Simulation summary

We ran DFT (LDA) on Ru4Ti3Mg (No. 166) (-1% biaxial strain parallel to (0001)) and found that its average DOS within approximately ±0.2 eV of the Fermi level is 0.690 states/eV per atom.

We ran DFT-PBEsol on Ag4PbBi (F-43m) and found that its average DOS within approximately ±0.2 eV of the Fermi level is 0.369 states/eV per atom.

When InYCs2I6 (No. 123) is calculated with vdW-DF-cx, the average DOS within approximately ±0.2 eV of the Fermi level is 0.105 states/eV per atom.

When Pt7Cr (No. 225) is calculated with DFT-PBEsol, the average DOS within approximately ±0.2 eV of the Fermi level is 1.471 states/eV per atom, the Voigt–Reuss–Hill shear modulus is 82.90 GPa, the modulus of elasticity (Hill average) is 225.7 GPa, the elastic stiffness constant C11 is 354.6 GPa, the elastic stiffness constant C12 is 228.5 GPa and the elastic stiffness constant C44 is 99.58 GPa.

We ran PBEsol+SOC on Co3FeSc2 (No. 166) (-1.6% biaxial strain parallel to (0001)) and found that its average DOS within approximately ±0.2 eV of the Fermi level is 1.156 states/eV per atom, its largest single-site spin moment (m_max) is 1.666 Bohr magnetons and its largest orbital moment magnitude on any atom is 0.044 Bohr magnetons.

We ran DFT-PBEsol on Al2Mo2Ti (No. 127) (-3.6% (110) biaxial strain, out-of-plane dimension fixed) and found that its average DOS within approximately ±0.2 eV of the Fermi level is 0.368 states/eV per atom, its strain energy is 58.38 meV/atom and its mean in-plane stress σ_∥ (positive = tensile) is -18.56 GPa.

When Ru3PdCo4 (No. 187) is calculated with PBEsol+SOC (remark: not the ground state), the average DOS within approximately ±0.2 eV of the Fermi level is 1.227 states/eV per atom, the largest single-site spin moment (m_max) is 1.502 Bohr magnetons and the largest orbital moment magnitude on any atom is 0.075 Bohr magnetons.

We ran DFT-r2SCAN on Fe2Si (diiron silicide) (No. 164) (remark: doubtful) and found that its average DOS within approximately ±0.2 eV of the Fermi level is 0.355 states/eV per atom, its spin polarization near E_F is 69.51 % and its largest single-site spin moment (m_max) is 2.763 Bohr magnetons.

When Y4Ir3Au (P4/mmm) is calculated with DFT-PBEsol (remark: doubtful), the average DOS within approximately ±0.2 eV of the Fermi level is 0.445 states/eV per atom.

When Pt4Fe3Si (No. 139) (fixed Fe3Co4Si cell) is calculated with DFT-r2SCAN, the average DOS within approximately ±0.2 eV of the Fermi level is 0.779 states/eV per atom, the spin polarization near E_F is -55.70 %, the elastic stiffness constant C11 is 670.1 GPa, the elastic stiffness constant C12 is 278.1 GPa, the elastic stiffness constant C13 is 606.3 GPa and the elastic stiffness constant C33 is 380.2 GPa.

We ran DFT-PBEsol on B2 CoFe (Pm-3m) (+3% biaxial strain in the (110) plane) and found that its average DOS within approximately ±0.2 eV of the Fermi level is 0.806 states/eV per atom, its mean Fermi velocity ⟨v_F⟩ is 3.613 10⁵ m/s, its spin polarization near E_F is -62.35 %, its largest single-site spin moment (m_max) is 2.749 Bohr magnetons, its magneto-crystalline anisotropy energy per atom (positive values indicate an easy axis) is -0.049 meV/atom and its MAE per unit volume (positive for easy-axis anisotropy) is -0.684 MJ/m³. In experiments on unstrained Fe0.5Co0.5 (alloy), the magnetic anisotropy constant is -0.0068 MJ/m³ (293 K, K1). In experiments on unstrained CoFe (Pm-3m), the ordered moment is 2.9 μB (for Fe, ordered alloy, neutron diffraction and magnetometer).

We ran DFT-HSE06 on Os2PuGe2 (No. 139) and found that its average DOS within approximately ±0.2 eV of the Fermi level is 0.407 states/eV per atom, its spin polarization near E_F is 0.00 % and its largest single-site spin moment (m_max) is 4.984 Bohr magnetons.

When ZnCu2CrN (No. 123) is calculated with DFT-r2SCAN, the average DOS within approximately ±0.2 eV of the Fermi level is 0.356 states/eV per atom, the spin polarization near E_F is 10.26 % and the largest single-site spin moment (m_max) is 2.734 Bohr magnetons.

We ran mBEEF on B2 RuV (No. 221) (starting model isostructural with CsCl) and found that its average DOS within approximately ±0.2 eV of the Fermi level is 1.551 states/eV per atom and its mean Fermi velocity ⟨v_F⟩ is 3.268 10⁵ m/s.

We ran DFT-HSE06 on Fe3Co3Ni (I4mm) (+2.4% biaxial strain in the (110) plane) and found that its average DOS within approximately ±0.2 eV of the Fermi level is 0.432 states/eV per atom, its spin polarization near E_F is -56.22 % and its largest single-site spin moment (m_max) is 3.136 Bohr magnetons.

We ran DFT-PBEsol on InSnAs (I4mm) and found that its average DOS within approximately ±0.2 eV of the Fermi level is 0.480 states/eV per atom and its mean Fermi velocity ⟨v_F⟩ is 9.871 10⁵ m/s.